compound, symmetry, theory, remark, formation energy [eV/atom]
I₆Sr₂Zn, "C2/m, no. 12", LDA, doubtful: it includes the strain energy of another functional's geometry, -1.6
AgAlS₄Si, "I-4, no. 82", optB86b-vdW, -, -0.8
AuSr₂Zn, "R3m, no. 160", LDA, -, -0.5
Ge₂HfO₈Si, "P2/m, no. 10", r2SCAN, -, -2.5
BrCl₂Cs₃H₃Rb₃, "Cm, no. 8", LDA, doubtful: it includes the strain energy of another functional's geometry, -1.2
LiPtScSi, "F-43m, no. 216", SevenNet-l3i5 (machine-learned potential), -, -0.8
GeIn₄SSb₂, "I-42m, no. 121", PBEsol, -, -0.1
GaB3As2BiSb, Cm, HSE06, -, 0.4
Mg4HgZnO6, C2/m, r²SCAN-L, doubtful: it includes the strain energy of another functional's geometry, -2.1
A15 Zr3Au, Pm-3n, WC, doubtful: it includes the strain energy of another functional's geometry, -0.4
Hf3ScN, Cmcm, PET-OMAD-S (machine-learned potential), -, -0.8
Sc2SiGeO7, Cm, MACE-MPA-0 (machine-learned potential), -, -3.0
Al₃AsSb₂, "P3m1, no. 156", r2SCAN, -, -0.3
As₂KMg₂Rb, "P4mm, no. 99", PBEsol, -, -0.7
AgLiSb₂Sr₂, "P-6m2, no. 187", AM05, -, -0.8
AlGaGeLaMn₂, "P4mm, no. 99", PBEsol, -, -0.2